The C(N)–S(N) pair in wurtzite aluminium nitride (No. 186) (charge 0, atom: S with 4 Al at 2.20 to 2.23 Å, part of the defect) was studied in r2SCAN ΔSCF (remark: such values missed their lab check, which had only other elements), where its ΔE_B(S 2p) relative to S_N (q = +1) equals -0.62 eV, its S 2p initial-state CLS vs. S_N (q = +1) equals -0.60 eV and its core-hole screening contribution to the S 2p binding-energy shift with respect to substitutional S_N with charge +1 equals -0.02 eV.